1. hydrogenated amorphous silicon carbonitride (a-SiCN:H, 39 at.% H, Si36N22C28H54 cell), one HCl molecule, at rest in the lowest-energy site of one cell, centered 2.27 Å from the nearest atom of the pristine glass, shortest contact H–C 2.06 Å: r2SCAN+rVV10 (remark: the glass is a bond-switching model; for the intact gas, which may also react with the glass) Bader charge of the molecule -0.07 e, bond length in the molecule 1.326 Å, largest displacement of an atom of the glass 0.65 Å, strain energy of the glass 0.13 eV
2. bare Si(100) p(2×2) surface with tilted dimers, N atom (in H8NSi3; bonded to 3 Si) of reacted trisilylamine (split into H8NSi3 (on Si) and H (on Si)), at a coverage of 0.85/nm²: r2SCAN ΔSCF on r2SCAN+rVV10 geometries (remark: not checked against measurements; other products may be lower) core-level N 1s binding-energy shift (relative to N bonded to 3 Si in gaseous SiH3(NSi2H6)) -0.54 eV, initial-state part of the N 1s shift (relative to N bonded to 3 Si in gaseous SiH3(NSi2H6)) 1.25 eV, final-state (screening) part of the N 1s shift (relative to N bonded to 3 Si in gaseous SiH3(NSi2H6)) -1.79 eV
3. Re2C (space group P63/mmc), relaxed using the r2SCAN functional: r2SCAN + Boltzmann transport with a constant mean free path (remark: this method missed its lab check; the bands' parts of the mean Hall coefficient nearly cancel, so unequal scattering could change even its sign; so anisotropic that a polycrystal's value can lie far from the mean) apparent carrier density from the size of the mean Hall coefficient at 295 K 22.7 ×10²² cm⁻³, Hall mobility at 295 K per nm of mean free path 0.250 cm²/(V s)
4. the reaction Ru(chd)(CO)3* → Ru(CO)3* + chd* on Ru(0001) precovered with 7.5 O per nm², 1.59 nm² cell, chd: 1,3-cyclohexadiene: harmonic transition-state theory on rev-vdW-DF2 (remark: this method missed its lab check on clean surfaces' barriers; only an estimate, as no saddle converged; may be too fast, as any rise to the separated fragments isn't counted) log10 of the forward rate constant in s⁻¹ (200 °C) -9.0, log10 of the forward rate constant in s⁻¹ (300 °C) -4.5, log10 of the forward rate constant in s⁻¹ (400 °C) -1.3, log10 of the reaction probability per collision from the gas (300 °C, if the layer doesn't block it) -2.8
5. F-loss channel forming IrO2⁻ in DEA to gaseous IrO2F: CCSD(T)//ωB97X-D3(BJ) (remark: not checked against measurements; some of this molecule's thresholds have a large triples correction) thermochemical threshold energy at 0 K 0.48 eV
6. an isolated pair of neutral Te and Ba atoms, lowest electronic state found, spin-unrestricted: scalar-relativistic r2SCAN (remark: spin-contaminated, so the true ground state's may differ) net number of unpaired spins (0.6 Å apart) 2, net number of unpaired spins (0.9 Å apart) 2
7. BH3 adsorbed on Rh(211): detailed balance with unit sticking on rev-vdW-DF2 (remark: this method missed its lab check on binding energies) log10 of the desorption rate constant in s⁻¹ (200 °C) -12.5, log10 of the desorption rate constant in s⁻¹ (300 °C) -7.4, log10 of the desorption rate constant in s⁻¹ (400 °C) -3.9
8. substrate-free film of 6 cation layers cut parallel to (0001) from a wurtzite-type ZnO crystal (P63mc), 2×2 lateral supercell (A = 36 Å²), Cl⁻ anions added on the positive polar face and H⁺ cations on the negative one, 2 per face: r2SCAN+rVV10 (remark: not checked against measurements; rough) energy of a triplet state above the singlet 2.7 eV
9. amorphous In-Ga-Zn oxide (In:Ga:Zn = 5:1:6), O atom (bonded to 1 In and 3 Zn; 2.87 Å from the defect) at interstitial H (charge -1; as a hydroxyl; nearest metals In at 2.2 Å, Zn at 2.4 Å, Zn at 2.5 Å, In at 2.5 Å and In at 2.9 Å): HSE06 on r2SCAN geometries (remark: such values missed their lab check; a learned potential made the glass; metals trap two of the electrons, and in HSE06 such forms are almost never as stable as charge +1; includes a lasting rearrangement of the glass) quadrupole coupling C_Q of ¹⁷O 2.44 MHz
10. gaseous ReI2, name: rhenium diiodide: ωB97X-D3(BJ) Re-I distance (center to ligand) 2.584 Å, I-Re-I angle 180 degrees
11. gaseous SnF4⁻, doublet, anion of: tin tetrafluoride: ωB97X-D3(BJ) Hirshfeld charge on the Sn atom 0.48 e, least positive Hirshfeld charge on one F atom -0.38 e, most positive Hirshfeld charge on one F atom -0.35 e, Hirshfeld spin population on the Sn atom 0.61, lowest Hirshfeld spin population on one F atom 0.04, highest Hirshfeld spin population on one F atom 0.15
12. hcp Zn (space group P63/mmc), r2SCAN structure: LAK + Boltzmann transport with a constant mean free path (remark: not checked against measurements) transverse orbital magnetoresistance Δρ/ρ (averaged over three axes, with field times mean free path at 100 T nm) 1.3 %, transverse orbital magnetoresistance Δρ/ρ (averaged over three axes, with field times mean free path at 1000 T nm) 31 %, longitudinal orbital magnetoresistance Δρ/ρ (averaged over three axes, with field times mean free path at 100 T nm) 0.30 %, longitudinal orbital magnetoresistance Δρ/ρ (averaged over three axes, with field times mean free path at 1000 T nm) 10 %
13. gas-phase dissociation Ge(OMe) → Ge + OCH3: B2GP-PLYP-D3(BJ)//ωB97X-D3(BJ) (remark: not checked against measurements; an atom's spin-orbit lowering may be too small) bond dissociation energy at 0 K 3.74 eV
14. amorphous In-Ga-Zn oxide (In:Ga:Zn = 2:1:2), In atom (bonded to 6 O; to 5 O without the defect; 3.49 Å from the defect) at an O vacancy (charge 0; the missing O was bonded to 2 Ga and 1 Zn; nearest metals Ga at 1.4 Å, Ga at 1.7 Å, Zn at 2.0 Å, Zn at 3.0 Å and In at 3.2 Å): LAK on r2SCAN geometries (remark: such values missed their lab check, which had only other elements; a learned potential made the glass) quadrupole coupling C_Q of ¹¹⁵In -143 MHz
15. amorphous indium gallium zinc oxide with an atomic ratio of In:Ga:Zn = 3:2:1, O atom (bonded to 3 In; 3.07 Å from the defect) at interstitial H (charge -1; as a hydroxyl; nearest metals Ga at 2.4 Å, In at 2.8 Å, In at 2.9 Å, In at 3.1 Å and Ga at 3.1 Å): r2SCAN meta-GGA (remark: such values missed their lab check; a learned potential made the glass; metals trap two of the electrons, and in HSE06 such forms are almost never as stable as charge +1; includes a lasting rearrangement of the glass) quadrupole coupling C_Q of ¹⁷O 6.00 MHz, field-gradient asymmetry η 0.29
16. Al at the fcc Ir Σ5 (210)[001] symmetric tilt GB, A = 0.83 nm² per solute: DFT (PBEsol) (remark: only its sign in r2SCAN was checked against measurements; the fracture surfaces are metastable) Rice-Wang change in the work of separation per solute atom (negative if embrittling) (solute at its most stable site on either fracture surface) -0.69 eV